Computed values

Task: estimate the RPBE ΔSCF on r2SCAN+rVV10 geometries result for a surface Ru atom (bonded to 9 Ru, and to 2 C of the adsorbate; 0.2 Å above the adsorbate-free surface's top heavy atom; one of 2 alike) beside intact adsorbed dicobalt hexacarbonyl tert-butylacetylene on pristine Ru(0001) (0.63 nm⁻² coverage) (remark: its lab check passed, but had no case like this; partly dissociated, with a bond stretched by over 18%).
Answer: Ru 3d5/2 core-level binding energy (CLBE, Fermi-level reference, aligned to one measured peak) 279.74 eV and ruthenium 3d5/2 core-electron binding energy shift (ΔCEBE) from the same level in the substrate -0.26 eV